Simulation summary

BeZnGe2As4 in I-4, no. 82 by DFT (r2SCAN) (remark: signs depend on the cell's orientation) => piezoelectric strain coefficient (d14) -2.0 pC/N, piezoelectric strain coefficient (d15) 0.4 pC/N, piezoelectric strain coefficient (d31) 0.4 pC/N, piezoelectric strain coefficient (d36) -2.3 pC/N
ScInCrF6 in C2, no. 5 by r²SCAN+U and HSE06 (remark: signs depend on the cell's orientation) => piezoelectric strain coefficient (d14) -12.0 pC/N, piezoelectric strain coefficient (d16) -9.2 pC/N, piezoelectric strain coefficient (d21) -3.2 pC/N, piezoelectric strain coefficient (d22) 10.8 pC/N, piezoelectric strain coefficient (d23) 5.4 pC/N, piezoelectric strain coefficient (d25) 16.4 pC/N
Cu2MgSiSe4 in I-42m, no. 121 by DFT (r2SCAN) (remark: signs depend on the cell's orientation) => piezoelectric strain coefficient (d14) -2.7 pC/N, piezoelectric strain coefficient (d36) -4.5 pC/N
MgTi4O8 in P1, no. 1 by r²SCAN+U and HSE06 (remark: signs depend on the cell's orientation) => piezoelectric strain coefficient (d31) -1.4 pC/N, piezoelectric strain coefficient (d32) 2.9 pC/N, piezoelectric strain coefficient (d33) -1.1 pC/N, piezoelectric strain coefficient (d34) 5.9 pC/N, piezoelectric strain coefficient (d35) -4.0 pC/N, piezoelectric strain coefficient (d36) -8.3 pC/N
BiCrAsO6 in C2, no. 5 by r²SCAN+U and HSE06 (remark: signs depend on the cell's orientation) => piezoelectric strain coefficient (d34) 50.8 pC/N, piezoelectric strain coefficient (d36) 41.4 pC/N
CsXeF7 in P213 by DFT (r2SCAN) (remark: signs depend on the cell's orientation) => piezoelectric strain coefficient (d14) -9.7 pC/N
Zn2FeSbO6 in R3 by r²SCAN+U and HSE06 (remark: signs depend on the cell's orientation) => piezoelectric strain coefficient (d11) 0.0 pC/N, piezoelectric strain coefficient (d14) -0.9 pC/N, piezoelectric strain coefficient (d15) -2.7 pC/N, piezoelectric strain coefficient (d22) 0.7 pC/N, piezoelectric strain coefficient (d31) -1.8 pC/N, piezoelectric strain coefficient (d33) 3.9 pC/N
TaV2MoO6 in R3, no. 146 by r²SCAN+U and HSE06 (remark: signs depend on the cell's orientation) => piezoelectric strain coefficient (d11) 2.4 pC/N, piezoelectric strain coefficient (d14) 3.5 pC/N, piezoelectric strain coefficient (d15) -5.9 pC/N, piezoelectric strain coefficient (d22) 1.1 pC/N, piezoelectric strain coefficient (d31) -0.1 pC/N, piezoelectric strain coefficient (d33) -1.7 pC/N
BiRhSe in P2_13, no. 198 by DFT (r2SCAN) (remark: signs depend on the cell's orientation) => piezoelectric strain coefficient (d14) -3.7 pC/N
ZnMn2GeO6 in R3, no. 146 by r²SCAN+U and HSE06 (remark: signs depend on the cell's orientation) => piezoelectric strain coefficient (d11) 1.5 pC/N, piezoelectric strain coefficient (d14) -4.6 pC/N, piezoelectric strain coefficient (d15) -7.7 pC/N, piezoelectric strain coefficient (d22) -1.7 pC/N, piezoelectric strain coefficient (d31) -1.1 pC/N, piezoelectric strain coefficient (d33) -3.5 pC/N
Re2O5(SO4)2 in Pba2, no. 32 by r²SCAN+rVV10 and r²SCAN (remark: signs depend on the cell's orientation) => piezoelectric strain coefficient (d15) 7.3 pC/N, piezoelectric strain coefficient (d24) -0.6 pC/N, piezoelectric strain coefficient (d31) -3.3 pC/N, piezoelectric strain coefficient (d32) -0.5 pC/N, piezoelectric strain coefficient (d33) 10.6 pC/N
MgInAlO4 in P4_122, no. 91 by DFT (r2SCAN) (remark: signs depend on the cell's orientation) => piezoelectric strain coefficient (d14) -0.1 pC/N